Simulation summary

Formula; Symmetry; System; Functional; Remark; Gallium-69 contact hyperfine constant [MHz]; Anisotropic part (A∥ − a_iso)/2 of the ⁶⁹Ga hyperfine interaction [MHz]
wurtzite gallium(III) nitride; P6₃mc; native N interstitial complexed with substitutional Fe on the Ga site (Nᵢ–Fe_Ga), charge +2, spin 2, about C1 symmetry, nucleus: Ga with 4 N at 1.93 to 1.96 Å, 3.2 Å from the atom with the most spin, mean of 2 alike; DD-PBE0 on HSE06 geometries; "may be spin-contaminated; the isotropic part lacks core polarization"; 8.82; 1.51
monoclinic gallia; -; substitutional Cd on the Ga site (Cd_Ga), charge +1, spin 1, on the Ga site with 6 O at a mean 2.00 Å, about Cs symmetry, nucleus: Ga with 4 O at 1.82 to 1.89 Å, 3.33 Å from the atom with the most spin; r²SCAN on HSE06 geometries; "the isotropic part lacks core polarization; in a test radical the isotropic part was over 25% off the all-electron value"; -16.5; 0.41
zinc blende gallium(III) arsenide; -; Ga antisite on the As site complexed with an As antisite on the Ga site (Ga_As–As_Ga), charge -1, spin 1/2, about C3v symmetry, nucleus: Ga with 4 As at 2.44 to 2.46 Å, 2.46 Å from the atom with the most spin, mean of 6 alike; r²SCAN on HSE06 geometries; "this charge is never the stable one; rough, as it's sensitive to the k-mesh; the isotropic part lacks core polarization; in a test radical the isotropic part was over 25% off the all-electron value"; 39.0; 2.71
cubic indium sesquioxide; -; substitutional Ga on the In site complexed with substitutional Ga on the In site (Ga_In–Ga_In), charge +1, spin 1/2, on the In site with 6 O at a mean 2.18 Å and the In site with 6 O at a mean 2.19 Å, about C1 symmetry, nucleus: Ga with 5 O at 1.90 to 2.06 Å, part of the defect, 2.75 Å from the atom with the most spin; DD-PBE0 on HSE06 geometries; the isotropic part lacks core polarization; -37.3; -0.57
zinc-blende GaP; F-43m; O on P's site next to Zn on Ga's site, charge -1, spin 1/2, about Cs symmetry, nucleus: Ga with 3 P at 2.38 to 2.39 Å, with the most spin; PBEsol on HSE06 geometries; "this charge is never the stable one; the isotropic part lacks core polarization"; 1651; 59.1